Calculated properties

HSE06+D3 predicts that Si4SOSe6 in Cm, No. 8 (remark: doubtful: the cell and its end members may not have kept one structure) has a mixing energy relative to Si2SSe3 and Si2OSe3 in the C2/m structure of -3.867 meV atom⁻¹.